an estimate of Eu²⁺'s light (r2SCAN+U ΔSCF and a learned potential's force constants) gives SrAlF5 (C2/c, monoclinic) an estimated Stokes shift of divalent europium luminescence of 0.12 eV and an est. emission FWHM (Eu²⁺, 300 K) of 139 meV.
an estimate of Eu²⁺'s light (r2SCAN+U ΔSCF and a learned potential's force constants) gives Ca2PN3 (Cmce, orthorhombic) an estimated Stokes shift of divalent europium luminescence of 0.36 eV and an est. emission FWHM (Eu²⁺, 300 K) of 252 meV.
an estimate of Eu²⁺'s light (r2SCAN+U ΔSCF and a learned potential's force constants) gives SrAl2S4 (I-4, tetragonal) an estimated Stokes shift of divalent europium luminescence of 0.15 eV and an est. emission FWHM (Eu²⁺, 300 K) of 152 meV.
r2SCAN+U ΔSCF estimate (by force constants at a structure that a learned potential relaxed and DFT didn't) predicts that NaLi3Se2 (P-4m2) has an estimated Stokes shift of divalent europium luminescence of 0.24 eV and an est. emission FWHM (Eu²⁺, 300 K) of 190 meV.